DFT results

According to PBEsol on r²SCAN geometries, an extra K atom in borosilicate glass with four B to 15 Si (εF = Eg/2, referenced to the VBM) (remark: not checked against measurements; the glass is a bond-switching model) has a most stable charge state of 1 e.

According to r2SCAN, a Zn atom (neighbours O at 1.84, 1.93, 1.97 and 2.12 Å; nearest metal In at 2.85 Å; 3.42 Å from the defect) at interstitial H (charge +1; as a hydroxyl; nearest metals In at 2.5 Å, In at 2.7 Å, In at 2.8 Å, Zn at 2.8 Å and In at 2.9 Å) in amorphous In-Ga-Zn oxide (In:Ga:Zn = 2:1:2) (remark: not checked against measurements; a learned potential made the glass; includes a lasting rearrangement of the glass; without the cell's charged background, about 0.2 eV higher per unit of positive charge; with the core hole its sign may differ) has a ΔEB(Zn 1s, initial state) with respect to the pristine-film Zn average of -0.27 eV and an initial-state contribution to the Zn 1s binding energy shift, referenced to the same atom with no defect present of 0.28 eV.